First-principles data

Task: estimate the HSE06 result for hexagonal tellurium(IV) oxide in P6<sub>2</sub>.
Answer: formation energy per atom -0.9 eV/atom
Experimentally, TeO2 (P41212) has a formation enthalpy of -322.6 kJ/mol (298 K).

Task: estimate the r2SCAN+rVV10 result for orthorhombic Na<sub>2</sub>MgZnP<sub>2</sub> in Ibam.
Answer: formation energy per atom -0.6 eV/atom